Simulation summary

crystal; system; theory; remark; result
molecular O2 trapped interstitially in an amorphous In/Ga/Zn oxide, In:Ga:Zn = 1:2:1; void-adjacent site where it sits as triplet O2 in charge state 0, one O not bonded to any metal, the other bonded to Zn at 2.32 Å; DD-PBE0; "a learned potential made the glass; not checked against measurements, and a related check on crystals missed; one site in one model"; "(0/-2) charge transition level below the CBM 1.20 eV; (0/-1) charge transition level below the CBM 1.47 eV; (-1/-2) charge transition level below the CBM 0.94 eV"
Al(CH3)Cl(ads) → AlCl(ads) + CH3(ads) on Mo(321); -; optB88-vdW//rev-vdW-DF2; this method puts whole depositions too far uphill; surface reaction energy ΔE, each adsorbate in its own cell -0.76 eV